Calculated properties

According to detailed balance with unit sticking on r2SCAN+rVV10//rev-vdW-DF2, adsorbed CH2NH on Al-terminated Ni2Al3(10-11) (remark: the same calculation in rev-vdW-DF2 missed its lab check on binding energies) has a log10 of the desorption rate constant in s⁻¹ (200 °C) of -11.3, a log10 of the desorption rate constant in s⁻¹ (300 °C) of -6.3 and a log10 of the desorption rate constant in s⁻¹ (400 °C) of -2.7. At the detailed balance with unit sticking on optB88-vdW//rev-vdW-DF2 level, PtF3 adsorbed on Pt(111) (remark: the same calculation in rev-vdW-DF2 missed its lab check on binding energies) shows a log10 of the desorption rate constant in s⁻¹ (200 °C) of -18.3, a log10 of the desorption rate constant in s⁻¹ (300 °C) of -12.0 and a log10 of the desorption rate constant in s⁻¹ (400 °C) of -7.6. According to detailed balance with unit sticking on rev-vdW-DF2, SiBr3N(CH3)2 adsorbed on silicon-terminated ZrSi2(021) (lattice axes c < a < b) (remark: this method missed its lab check on binding energies) has a log10 of the desorption rate constant in s⁻¹ (200 °C) of 10.7, a log10 of the desorption rate constant in s⁻¹ (300 °C) of 11.9 and a log10 of the desorption rate constant in s⁻¹ (400 °C) of 12.8. According to detailed balance with unit sticking on rev-vdW-DF2, BH2N(C(CH3)(NCH(CH3)2))(CH(CH3)2) in the adsorbed state on (0001)-oriented cobalt (remark: this method missed its lab check on binding energies; a lower, chelated state may have been missed) has a log10 of the desorption rate constant in s⁻¹ (300 °C) of 0.1. According to detailed balance with unit sticking on RPBE//rev-vdW-DF2, CH3CHNCH3 adsorbed on Ni/Si-terminated NiSi(010) (axes b < a < c) (remark: the same calculation in rev-vdW-DF2 missed its lab check on binding energies) has a log10 of the desorption rate constant in s⁻¹ (200 °C) of 8.1, a log10 of the desorption rate constant in s⁻¹ (300 °C) of 9.9 and a log10 of the desorption rate constant in s⁻¹ (400 °C) of 11.1. According to detailed balance with unit sticking on r2SCAN+rVV10//rev-vdW-DF2, Al(MeCp)Cl2 adsorbed on Al-terminated D023-ZrAl3(110) (remark: the same calculation in rev-vdW-DF2 missed its lab check on binding energies) has a log10 of the desorption rate constant in s⁻¹ (200 °C) of -6.8, a log10 of the desorption rate constant in s⁻¹ (300 °C) of -2.5 and a log10 of the desorption rate constant in s⁻¹ (400 °C) of 0.4. At the detailed balance with unit sticking on r2SCAN+rVV10//rev-vdW-DF2 level, CF2CCHC(CF2)OH adsorbed on Al/Cu-terminated θ-CuAl2(101) (remark: the same calculation in rev-vdW-DF2 missed its lab check on binding energies) shows a log10 of the desorption rate constant in s⁻¹ (200 °C) of -9.1, a log10 of the desorption rate constant in s⁻¹ (300 °C) of -4.1 and a log10 of the desorption rate constant in s⁻¹ (400 °C) of -0.7. At the detailed balance with unit sticking on rev-vdW-DF2 level, CH3NCH2 adsorbed on Co/Si-terminated CoSi2(110) (remark: this method missed its lab check on binding energies) shows a log10 of the desorption rate constant in s⁻¹ (200 °C) of -1.8, a log10 of the desorption rate constant in s⁻¹ (300 °C) of 1.5 and a log10 of the desorption rate constant in s⁻¹ (400 °C) of 3.9. At the detailed balance with unit sticking on r2SCAN+rVV10//rev-vdW-DF2 level, SiBr2 on the Sc/Si-terminated ScSi(010) surface (c < a < b setting) (remark: the same calculation in rev-vdW-DF2 missed its lab check on binding energies) shows a log10 of the desorption rate constant in s⁻¹ (200 °C) of -21.4, a log10 of the desorption rate constant in s⁻¹ (300 °C) of -14.8 and a log10 of the desorption rate constant in s⁻¹ (400 °C) of -10.2. At the detailed balance with unit sticking on RPBE//rev-vdW-DF2 level, HF/HfSi(210) (Si termination, lattice parameters b < c < a) (remark: the same calculation in rev-vdW-DF2 missed its lab check on binding energies) shows a log10 of the desorption rate constant in s⁻¹ (200 °C) of 11.3, a log10 of the desorption rate constant in s⁻¹ (300 °C) of 11.9 and a log10 of the desorption rate constant in s⁻¹ (400 °C) of 12.3. According to detailed balance with unit sticking on r2SCAN+rVV10//rev-vdW-DF2, AlH2(N,N'-dimethylacetamidinato) on the (111) surface of copper (Me-amd: N,N'-dimethylacetamidinate) (remark: the same calculation in rev-vdW-DF2 missed its lab check on binding energies; some starts fell apart, so it may be short-lived) has a log10 of the desorption rate constant in s⁻¹ (200 °C) of 1.9, a log10 of the desorption rate constant in s⁻¹ (300 °C) of 4.9 and a log10 of the desorption rate constant in s⁻¹ (400 °C) of 7.0. At the detailed balance with unit sticking on rev-vdW-DF2 level, CH2CHCCH adsorbed on the Rh(100) surface (remark: this method missed its lab check on binding energies) shows a log10 of the desorption rate constant in s⁻¹ (200 °C) of -24.9, a log10 of the desorption rate constant in s⁻¹ (300 °C) of -17.2 and a log10 of the desorption rate constant in s⁻¹ (400 °C) of -11.9. At the detailed balance with unit sticking on r2SCAN+rVV10//rev-vdW-DF2 level, CH3C(CH3)NH adsorbed on HfN(100) exposing both Hf and N atoms (remark: the same calculation in rev-vdW-DF2 missed its lab check on binding energies) shows a log10 of the desorption rate constant in s⁻¹ (200 °C) of -5.8, a log10 of the desorption rate constant in s⁻¹ (300 °C) of -1.7 and a log10 of the desorption rate constant in s⁻¹ (400 °C) of 1.2. At the detailed balance with unit sticking on rev-vdW-DF2 level, Al(N(CH3)2)2Cp adsorbed on Al/Cu-terminated η2-CuAl(001) (axes b < c < a) (remark: this method missed its lab check on binding energies; an adsorbate's ring lies on the surface, and has nearly left its metal) shows a log10 of the desorption rate constant in s⁻¹ (200 °C) of -11.7, a log10 of the desorption rate constant in s⁻¹ (300 °C) of -5.8 and a log10 of the desorption rate constant in s⁻¹ (400 °C) of -1.7. At the detailed balance with unit sticking on rev-vdW-DF2 level, Al-terminated NiAl(100) with adsorbed Al(CH3CH(CH2)CH3)2(CH2CHCH2) (remark: this method missed its lab check on binding energies) shows a log10 of the desorption rate constant in s⁻¹ (200 °C) of -13.4, a log10 of the desorption rate constant in s⁻¹ (300 °C) of -7.6 and a log10 of the desorption rate constant in s⁻¹ (400 °C) of -3.6. According to detailed balance with unit sticking on r2SCAN+rVV10//rev-vdW-DF2, HF adsorbed on RuAl(110) exposing both Al and Ru atoms (remark: the same calculation in rev-vdW-DF2 missed its lab check on binding energies; the slab's lower magnetic state isn't used) has a log10 of the desorption rate constant in s⁻¹ (200 °C) of 10.5, a log10 of the desorption rate constant in s⁻¹ (300 °C) of 11.0 and a log10 of the desorption rate constant in s⁻¹ (400 °C) of 11.4. At the detailed balance with unit sticking on rev-vdW-DF2 level, NO adsorbed on Ti5Si3(0001) exposing both Si and Ti atoms (remark: this method missed its lab check on binding energies; the program warned about an electronic state) shows a log10 of the desorption rate constant in s⁻¹ (200 °C) of -33.2, a log10 of the desorption rate constant in s⁻¹ (300 °C) of -24.5 and a log10 of the desorption rate constant in s⁻¹ (400 °C) of -18.4. At the detailed balance with unit sticking on rev-vdW-DF2 level, Sc(Me-amd)3 adsorbed on Al/Sc-terminated Al3Sc(111) (Me-amd: N,N'-dimethylacetamidinate) (remark: this method missed its lab check on binding energies) shows a log10 of the desorption rate constant in s⁻¹ (200 °C) of -4.5, a log10 of the desorption rate constant in s⁻¹ (300 °C) of 0.2 and a log10 of the desorption rate constant in s⁻¹ (400 °C) of 3.4. At the detailed balance with unit sticking on r2SCAN+rVV10//rev-vdW-DF2 level, CO2 adsorbed on the Ir(100) surface (remark: the same calculation in rev-vdW-DF2 missed its lab check on binding energies) shows a log10 of the desorption rate constant in s⁻¹ (200 °C) of 10.5, a log10 of the desorption rate constant in s⁻¹ (300 °C) of 11.6 and a log10 of the desorption rate constant in s⁻¹ (400 °C) of 12.3. At the detailed balance with unit sticking on optB88-vdW//rev-vdW-DF2 level, CH3Br adsorbed on the (110) facet of tetragonal-phase MoSi2 terminated by molybdenum and silicon (remark: the same calculation in rev-vdW-DF2 missed its lab check on binding energies) shows a log10 of the desorption rate constant in s⁻¹ (200 °C) of 6.7, a log10 of the desorption rate constant in s⁻¹ (300 °C) of 8.1 and a log10 of the desorption rate constant in s⁻¹ (400 °C) of 9.1. According to detailed balance with unit sticking on r2SCAN+rVV10//rev-vdW-DF2, Ta(CH3O)5 on N-terminated ε-TaN(10-11) (remark: the same calculation in rev-vdW-DF2 missed its lab check on binding energies; some starts fell apart, so it may be short-lived) has a log10 of the desorption rate constant in s⁻¹ (200 °C) of -31.9, a log10 of the desorption rate constant in s⁻¹ (300 °C) of -22.5 and a log10 of the desorption rate constant in s⁻¹ (400 °C) of -15.9. At the detailed balance with unit sticking on rev-vdW-DF2 level, a SiH3OCH(CH3)2 surface species on C54-TiSi2(131) with Si and Ti in the outermost layer (axis lengths a < b < c) (remark: this method missed its lab check on binding energies; some starts fell apart, so it may be short-lived) shows a log10 of the desorption rate constant in s⁻¹ (200 °C) of -1.9, a log10 of the desorption rate constant in s⁻¹ (300 °C) of 1.6 and a log10 of the desorption rate constant in s⁻¹ (400 °C) of 4.0.